DFT results

1. VZrSe4 in P-6m2, no. 187, on the lattice of VReSe4: rev-vdW-DF2 net magnetic moment μ 0.14 μB/atom
2. TiIrCo2 in P4/mmm, no. 123, -0.5% biaxial strain in the (110) plane: r2SCAN meta-GGA perpendicular strain ε⊥ along the (110) normal 0.316 %